With r2SCAN ΔSCF, we obtain for an O atom (of a hydroxyl; neighbours Ga at 1.81 Å (which has 4 O), Zn at 1.96 Å (4 O); H at 1.034 Å; 1.03 Å from the defect) at interstitial H (charge +1; as a hydroxyl; nearest metals Ga at 2.2 Å, Zn at 2.3 Å, Zn at 2.4 Å, In at 3.1 Å and Ga at 3.1 Å) in reduced-density amorphous InGaZnO4 (ρ = 4.75 g cm⁻³) (remark: a learned potential made the glass; includes a lasting rearrangement of the glass; without the cell's charged background, about 0.2 eV higher per unit of positive charge) a core-level O 1s binding-energy shift (relative to its element's mean in the defect-free film) of 1.41 eV.

Calculations on a complex of a Zr-on-Si substitution and a F-on-O substitution in α-quartz silica [P3221, no. 154] (charge -1, atom: O with 1 Si at 1.60 Å and 1 Zr at 1.96 Å, 2.0 Å from the defect) with PBEsol ΔSCF on r2SCAN geometries (remark: such values missed their lab check) yield a core-level O 1s binding-energy shift (relative to the perfect crystal) of -2.12 eV.